When a Bi(Si) center (next to 4 Si) in ordered Sn0.25Si0.75 in R3m (8.33% Bi) is calculated with PBEsol, the computed gap between filled and empty levels is 0.000 eV.
We ran vdW-DF-cx on a neutral Li interstitial in TiSn2Se6 in P-3m1 (36-atom cell) and found that its computed gap between filled and empty levels is 0.000 eV.